Simulation summary

| crystal | system | functional | remark | CTL (0/-1) relative to the o-Hf0.5Zr0.5O2 VBM [eV] |
|---|---|---|---|---|
| H interstitial defect in the vicinity of the orthorhombic Hf0.5Zr0.5O2(100)/a-SiO2 interface | site in a-SiO2 at 6.4 Å from interface no. 1, bound to 1 O in the +1 state and to 1 Si in the -1 state | TASK | one site in one model; a metastable level in HSE06; the H stays a proton, with its electrons on the stack's own atoms; its depth differs with its charge; the same calculation in HSE06 missed its lab check | 3.39 |